ZnSiO3 (zinc metasilicate) (R3c) / WC / directional harmonic mean hole mass ⟨1/mh*⟩⁻¹: 1.999 m_0
RbCdP (P-6m2) / v2-sregTM (remark: doubtful: the gap is so narrow that the bands may be inverted) / directional harmonic mean hole mass ⟨1/mh*⟩⁻¹: 0.213 m_0
K3SeO4H (P-43m) / SG4 / directional harmonic mean hole mass ⟨1/mh*⟩⁻¹: 2.003 m_0 / VRH shear modulus G: 13.39 GPa / E_VRH: 33.89 GPa / elastic stiffness constant C11: 37.90 GPa / elastic stiffness constant C12: 17.18 GPa
AcLaTl2S4 (P2/m) / HSE12s / directional harmonic mean hole mass ⟨1/mh*⟩⁻¹: 0.375 m_0 / VRH shear modulus G: 21.63 GPa / E_VRH: 55.26 GPa / Γ-point frequency of the computational cell's topmost phonon branch: 253.8 1/cm / Poisson's ratio (Voigt–Reuss–Hill average): 0.277 / longitudinal sound speed in the polycrystalline material: 3.377 km s⁻¹
LiBiTi2O6 (Pmm2) / vdW-DF (remark: doubtful) / directional harmonic mean hole mass ⟨1/mh*⟩⁻¹: 1.775 m_0
Al4CS4 (Cmc21) / DFT (LDA) / directional harmonic mean hole mass ⟨1/mh*⟩⁻¹: 0.830 m_0
RbHgScF6 (P312) / DFT-PBEsol (remark: doubtful) / directional harmonic mean hole mass ⟨1/mh*⟩⁻¹: 6.637 m_0
RbKZn2As2 (P-3m1) / DFT-PBEsol / directional harmonic mean hole mass ⟨1/mh*⟩⁻¹: 0.075 m_0 / VRH shear modulus G: 24.64 GPa / E_VRH: 60.03 GPa / elastic stiffness constant C11: 104.7 GPa / elastic stiffness constant C12: 31.48 GPa
InAl4SbP4 (Cm) / DFT-r2SCAN / directional harmonic mean hole mass ⟨1/mh*⟩⁻¹: 0.345 m_0 / Γ-point frequency of the computational cell's topmost phonon branch: 439.1 1/cm / ΔE_mix vs. Cm InAl4Sb5 and Cm InAl4P5: 38.87 meV atom⁻¹
BiInSb2S6 (R3m) / rVV10 / directional harmonic mean hole mass ⟨1/mh*⟩⁻¹: 0.827 m_0
TiAs2O6Br2 (P-3) / SCAN+rVV10 (remark: doubtful) / directional harmonic mean hole mass ⟨1/mh*⟩⁻¹: 2.532 m_0
Cs2Cu2SSe (Amm2) / DFT-r2SCAN (remark: doubtful) / directional harmonic mean hole mass ⟨1/mh*⟩⁻¹: 0.595 m_0
Ga5Al3P8 (P3m1) / DFT-PBEsol / directional harmonic mean hole mass ⟨1/mh*⟩⁻¹: 0.310 m_0 / VRH shear modulus G: 48.78 GPa / E_VRH: 123.0 GPa / elastic stiffness constant C11: 157.3 GPa / elastic stiffness constant C12: 56.44 GPa
CsK2Br3 (I4/mmm) / DFT-HSE06 (remark: doubtful) / directional harmonic mean hole mass ⟨1/mh*⟩⁻¹: 1.484 m_0
ZnInGaSe4 (I-4) / PBEsol+D3 / directional harmonic mean hole mass ⟨1/mh*⟩⁻¹: 0.262 m_0
Tl2LiAgThO4 (Cm) / DFT-PBEsol / directional harmonic mean hole mass ⟨1/mh*⟩⁻¹: 0.691 m_0 / VRH shear modulus G: 14.03 GPa / E_VRH: 37.21 GPa / Poisson's ratio (Voigt–Reuss–Hill average): 0.327 / longitudinal sound speed in the polycrystalline material: 2.610 km s⁻¹
CsMgSb (P4/nmm) / DFT (LDA) / directional harmonic mean hole mass ⟨1/mh*⟩⁻¹: 0.471 m_0
Li2BaCaAs2 (P-3m1) / MS1 / directional harmonic mean hole mass ⟨1/mh*⟩⁻¹: 0.242 m_0
InAl3As2Sb2 (R3m) / r²SCAN+rVV10 / directional harmonic mean hole mass ⟨1/mh*⟩⁻¹: 0.195 m_0
MgPb2ZnTe4 (R3m) / r²SCAN+rVV10+SOC / directional harmonic mean hole mass ⟨1/mh*⟩⁻¹: 0.413 m_0
SiTiN2O (I4mm) / AM05 / directional harmonic mean hole mass ⟨1/mh*⟩⁻¹: 0.717 m_0
KMgBN2 (I-4m2) / DFT-PBEsol (remark: doubtful) / directional harmonic mean hole mass ⟨1/mh*⟩⁻¹: 3.219 m_0
MgZnCdS3 (P1) / DFT-PBEsol / directional harmonic mean hole mass ⟨1/mh*⟩⁻¹: 0.441 m_0 / VRH shear modulus G: 21.97 GPa / E_VRH: 59.23 GPa / Poisson's ratio (Voigt–Reuss–Hill average): 0.348 / longitudinal sound speed in the polycrystalline material: 5.015 km s⁻¹
CsKCa2As2 (P4mm) / TASK / directional harmonic mean hole mass ⟨1/mh*⟩⁻¹: 1.064 m_0
Gd3RbK2S6 (C2/m) / DFT-r2SCAN / directional harmonic mean hole mass ⟨1/mh*⟩⁻¹: 0.546 m_0 / VRH shear modulus G: 28.62 GPa / E_VRH: 70.91 GPa / largest single-site spin moment (m_max): 7.001 Bohr magnetons / Poisson's ratio (Voigt–Reuss–Hill average): 0.239 / longitudinal sound speed in the polycrystalline material: 4.439 km s⁻¹
PbCd3SeTe3 (Pmm2) / DFT-HSE06 (remark: doubtful) / directional harmonic mean hole mass ⟨1/mh*⟩⁻¹: 0.889 m_0
Sc4TeSe5 (C2) / OFR2 / directional harmonic mean hole mass ⟨1/mh*⟩⁻¹: 0.382 m_0 / ΔE_mix vs. R-3c Sc2Se3 and R-3c Sc2Te3: 15.10 meV atom⁻¹
LiVN2 (I-42d) / DFT-r2SCAN / directional harmonic mean hole mass ⟨1/mh*⟩⁻¹: 1.384 m_0
LiLa2C3O9F (P-6m2) / EV93 (remark: doubtful) / directional harmonic mean hole mass ⟨1/mh*⟩⁻¹: 2.064 m_0
Tl2PdHgI6 (C2/m) / DFT-PBEsol / directional harmonic mean hole mass ⟨1/mh*⟩⁻¹: 0.704 m_0 / VRH shear modulus G: 5.47 GPa / E_VRH: 14.46 GPa / Poisson's ratio (Voigt–Reuss–Hill average): 0.322 / longitudinal sound speed in the polycrystalline material: 1.772 km s⁻¹
Ra3Sr2CaSe3Te3 (Cm) / AM05 / directional harmonic mean hole mass ⟨1/mh*⟩⁻¹: 0.426 m_0 / ΔE_mix vs. R3m RaSrSeTe and R3m RaCaSeTe: 3.589 meV atom⁻¹
In3Al2P2As3 (R3m) / DFT-r2SCAN / directional harmonic mean hole mass ⟨1/mh*⟩⁻¹: 0.184 m_0